DFT results

According to optB88-vdW, TaPd2 (I4/mmm, #139) has an elastic stiffness constant C13 of 149.6 GPa, an elastic stiffness constant C33 of 353.2 GPa, an elastic stiffness constant C44 of 78.85 GPa and a νH of 0.396.

At the HISS level, an arsenic-on-titanium substitution (site 2 of 2) in D024 TiPd3 (25% As doping) shows a D(E) averaged from about 0.4 eV below to about 0.4 eV above EF of 0.318 states/eV per atom.

At the GGA-PBEsol level, TaWMoP3 (P-6m2) shows a D(E) averaged from about 0.4 eV below to about 0.4 eV above EF of 0.416 states/eV per atom.

According to GGA-PBEsol, a selenium-on-arsenic substitution (site 3 of 3) in Sc6PAs5 (C2/m, #12) (sublattice concentration 1/20) has a D(E) averaged from about 0.4 eV below to about 0.4 eV above EF of 0.157 states/eV per atom.